Task: estimate the r2SCAN+rVV10 result for the reaction Si-O + H2 → Si-H + H-O of one molecule with one Si-O bond in B- and P-doped silica glass with B:P:Si = 3:2:14 (simulated as Si$_{28}$B$_{6}$P$_{4}$O$_{75}$) (encounter complex before reaction at one typical 1.62 Å bond, first shell of attacked Si: 4 O, of departing O: 2 Si, angle at O 143°) (remark: the glass is a bond-switching model).
Answer: Si(attacked)–O(leaving) distance 1.62 Å, d(Si–H) between the attacked atom and the attacking atom from the molecule 2.92 Å, distance of the transferred hydrogen from the incoming molecule's attacking hydrogen 0.74 Å and O(leaving)–H(transferred) distance 3.00 Å

Q: What does rev-vdW-DF2//r2SCAN+rVV10 give for the reaction PH* → P* + H* (decomposition of an adsorbed fragment; the group's H moves to a surface Ge atom that is two bonds from its site) bridging the two atoms of one dimer (Ge and Ge) on Ge-terminated Si(001)-(2×1), clean apart from the reaction site, with Ge as the top atomic layer (periodic surface cell, 2.36 nm²) (remark: r2SCAN+rVV10 missed its lab check on barriers)?
A: The ΔE‡ is 1.34 eV and the reverse reaction barrier is 1.03 eV.

Q: What does r2SCAN+rVV10 give for AlMe2Cl adsorbed on GaN(0001), with OH on three in four of the top Ga atoms and H2O on the rest (non-dissociative adsorption, θ = 0.95 nm⁻²) (remark: not checked against measurements; the slab has an unscreened polarization field; counts from the monomer, though the vapour can be largely dimers; the surface is metastable, as it has a lower form)?
A: The electronic adsorption energy ΔE$_{ads}$, exothermic negative is -1.75 eV.

Task: estimate the r2SCAN result for a Zn atom (bonded to 4 O; 3.66 Å from the defect) at an O vacancy (charge 0; the missing O was bonded to 1 In and 4 Zn; nearest metals Zn at 1.7 Å, Zn at 1.7 Å, In at 2.3 Å, Zn at 2.3 Å and Zn at 2.4 Å) in amorphous InZnO_x (In/Zn = 1/5) (remark: such values missed their lab check; a learned potential made the glass; it may ionize in a larger cell).
Answer: C_Q (e²qQ/h) of ⁶⁷Zn -17.4 MHz and η$_{Q}$ 0.78

Q: What does harmonic transition-state theory on rev-vdW-DF2 give for the surface reaction MoO(NH)Cl$_{2}$(ads) → MoO(NH)Cl(ads) + Cl(ads) on the Mo/N-terminated (001) plane of β-Mo$_{2}$N (remark: this method missed its lab check on barriers; the program warned about an electronic state)?
A: The log10 of the forward rate coefficient in s⁻¹ at 200 °C is 9.0, the log10 of the forward rate coefficient in s⁻¹ at 300 °C is 9.7, the log10 of the forward rate coefficient in s⁻¹ at 400 °C is 10.2 and the log10(k$_{rev}$/s⁻¹) at 300 °C, per site at unit coverages is 11.9.

Task: estimate the r2SCAN+rVV10 result for an inhibitor layer of 1,2,4-triazole (bound by triazole + OH* → C2H2N3* + H2O) on amorphous HfO$_{2}$ surface with an OH density of 6.7 nm⁻² (0.8 molecules per nm² in a 1.19 nm² surface cell) (remark: one patch of a glass that a learned potential made).
Answer: ⟨d(N–Hf)⟩ for bonds to the surface 2.28 Å, average total Bader charge of the largest chemisorbed fragment of a molecule -0.71 e and Δμ$_{z}$ of the cell relative to the uninhibited surface, with z along the outward normal and positive meaning positive end outward -0.31 e Å

Task: estimate the G0W0 from r2SCAN + r2SCAN+rVV10 relaxation energies result for C on Te's site in rhombohedral Bi2Te3 in R-3m (on the 6c site with 3 Bi + 2 Te neighbours at a mean 3.36 Å) (remark: spin-orbit coupling matters here, and is left out; not converged with the cell's size; not checked against measurements).
Answer: (−/2−) defect level above the top of the valence band 0.35 eV

Task: estimate the rev-vdW-DF2 result for adsorbed Ta(CH$_{3}$O)$_{5}$(NH$_{3}$) on ε-TaN(10$\bar{1}$1) (N termination) (remark: this method missed its lab check).
Answer: ΔE$_{form}$, energy zero set by solid Ta and CH$_{4}$, H$_{2}$O, NH$_{3}$ and H$_{2}$ gases -2.98 eV

Task: estimate the r2SCAN+rVV10 result for the reaction [C2H5O]* + Mo(CO)6 → [C2H5O]Mo(CO)5* + CO at a full inhibitor layer of ethanol (bound by EtOH + OH* → C2H5O* + H2O; 5.4 per nm²), less one molecule per cell, on amorphous Al$_{2}$O$_{3}$ surface with an OH density of 7.2 nm⁻² (simulation cell cross-section 1.11 nm²) (remark: one patch of a glass that a learned potential made; the slab has a lower form).
Answer: transition-state Mo–O distance (reacting atoms) 2.77 Å and transition-state Mo–C distance (reacting atoms) 3.05 Å

Task: estimate the LAK on r2SCAN geometries result for an O atom (bonded to 2 In and 1 Zn at 1.95 to 2.19 Å) in underdense amorphous InGaZnO$_{4}$ of density 5.24 g/cm³ (defect-free, melt-quenched sample 1) (remark: such values missed their lab check; a learned potential made the glass).
Answer: oxygen-17 quadrupolar coupling C_Q 4.34 MHz

Q: What does rev-vdW-DF2//r2SCAN+rVV10 give for the reaction Ti* + F* + CH4(g) → Ti(CH3)* + HF(g) at a top Ti atom (originally bonded to 4 O and 2 F) on fluorinated anatase TiO2(101), with 10.3 F per nm² (1.16 nm² cell) (remark: not checked against measurements; a state may be metastable)?
A: The ligand-uptake reaction energy is 1.96 eV.

Task: estimate the HSE06 result for F$_{\mathrm{O}}$ in B-Ta$_{2}$O$_{5}$ (8f Wyckoff site, 2 Ta neighbours, mean distance 1.92 Å) (remark: the host's gap is unsure; this method missed its lab check).
Answer: (+/0) defect level above the top of the valence band 4.53 eV and (+/0) defect level below the bottom of the conduction band 0.23 eV

Q: What does RPBE ΔSCF on r2SCAN+rVV10 geometries give for an O atom (bonded to C, and to Ti of the surface) of intact adsorbed tBuCOOH on bare (100) face of TiN (coverage = 0.86/nm2) (remark: its lab check passed, but had no case like this; at best metastable, as a reacted form is lower; the hole is probably overscreened in this small cell)?
A: The O 1s core-level binding energy (CLBE, Fermi-level reference, aligned to one measured peak) is 531.22 eV.

Task: estimate the HISS result for a hole-induced peroxide defect (self-trapped holes, net charge +2) in amorphous In-Ga-Zn oxide of atomic ratio In:Ga:Zn = 1:2:1 (on atoms within a few Å of an O site at the top of the valence band, originally bonded to Ga at 1.88 Å, Zn at 1.95 Å, Zn at 2.00 Å, Zn at 2.08 Å, Fermi level at the conduction band minimum, against the perfect film) (remark: a learned potential made the glass; not checked against measurements, and a related check on crystals missed; one site in one model).
Answer: E$_{f}$ (q = +2) 4.02 eV

Task: estimate the harmonic transition-state theory on RPBE//rev-vdW-DF2 result for the reaction COH* → OH* + C* on Si-terminated MnP-type RhSi(011) (axes b < a < c).
Answer: log10 of the forward rate coefficient in s⁻¹ at 200 °C 2.3, log10 of the forward rate coefficient in s⁻¹ at 300 °C 4.1, log10 of the forward rate coefficient in s⁻¹ at 400 °C 5.4 and log10(k$_{rev}$/s⁻¹) at 300 °C, per site at unit coverages -4.8

Task: estimate the HSE06 result for C$_{\mathrm{i}}$ in 3C-SiC (lowest-energy configuration for each charge state) (remark: not checked against measurements).
Answer: trace of the relaxation volume tensor for q = +2, E$_{F}$ at the VBM 11.1 Å3, relaxation volume in charge state +2 with the Fermi level at the conduction band minimum 10.3 Å3, minimum dE_f/dε over defect orientations for biaxial tensile strain in the (001) plane, q = +2, E$_{F}$ at the VBM -250 meV/%, maximum dE_f/dε over defect orientations for biaxial tensile strain in the (001) plane, q = +2, E$_{F}$ at the VBM -141 meV/%, lowest slope of formation energy vs. tensile strain among defect orientations, uniaxial stress along [110], charge +2, Fermi level at the valence band maximum -132 meV/% and maximum strain derivative of the defect formation energy over orientations, uniaxial tension along [110], charge state +2, Fermi level at the VBM -75 meV/%